DFT results

shorted capacitor of tetragonal (P42/nmc) Hf0.5Zr0.5O2 (100) between O-ended RuO2(100) electrodes, 8 cation planes thick, ordered alloy, clamped to the polar phase's lattice, pseudocubic indices, fourfold axis in the plane along the polar phase's long axis, rutile RuO2 strained to fit the film, abrupt single-domain model | PBEsol with a finer k-mesh on r2SCAN+rVV10 geometries (remark: not checked against measurements; an electrode reconstructed; an energy is sensitive to spin; the reference film became distorted at an interface) | energy relative to the same capacitor with a polar film: -8 meV per formula unit
a shorted capacitor of monoclinic (P21/c) HfO2 (001) between Ru(0001) electrodes, 8 cation planes thick, clamped to the polar phase's lattice, twofold axis a along the polar phase's long axis, hcp Ru strained to fit the film, abrupt single-domain model | PBEsol with a finer k-mesh on r2SCAN+rVV10 geometries (remark: not checked against measurements; the electrode is strained by up to 6.4%) | energy relative to the same capacitor with a polar film: -38 meV per formula unit
a shorted capacitor of monoclinic (P21/c) ZrO2 (001) between RuAl(110) electrodes, 8 cation planes thick, clamped to the polar phase's lattice, twofold axis a along the polar phase's long axis, CsCl-type RuAl strained to fit the film, abrupt single-domain model | PBEsol on r2SCAN+rVV10 geometries (remark: not checked against measurements) | energy relative to the same capacitor with a polar film: -45 meV per formula unit | part of the energy relative to the polar capacitor that comes from the two interfaces and the field: 0.01 J/m²